[PBE] Sr₃SSe₂ (space group P6̄m2, #187), in the Ca₃SSe₂ lattice: Hill-averaged shear modulus GH = 34.30 GPa, VRH Young's modulus = 90.31 GPa, C11 = 110.8 GPa, C12 = 65.99 GPa, C13 = 62.50 GPa
[MACE-MPA-0 (machine-learned potential)] MgCo₅O₆ (space group Cm, #8): Hill-averaged shear modulus GH = 52.55 GPa, VRH Young's modulus = 141.6 GPa, Poisson's ratio (Voigt–Reuss–Hill average) = 0.347, polycrystalline longitudinal sound velocity = 6.943 km s⁻¹, transverse acoustic velocity vT in polycrystalline form = 3.363 km s⁻¹, θD from elastic constants = 486.7 K
[PET-OMat-S (machine-learned potential)] Ni5AuSn2 (space group Amm2): Hill-averaged shear modulus GH = 51.92 GPa, VRH Young's modulus = 140.1 GPa
[MACE-MPA-0 (machine-learned potential)] MgSnS₃ (space group P1, #1): Hill-averaged shear modulus GH = 20.90 GPa, VRH Young's modulus = 54.87 GPa, Poisson's ratio (Voigt–Reuss–Hill average) = 0.313, polycrystalline longitudinal sound velocity = 4.677 km s⁻¹, transverse acoustic velocity vT in polycrystalline form = 2.442 km s⁻¹, θD from elastic constants = 287.4 K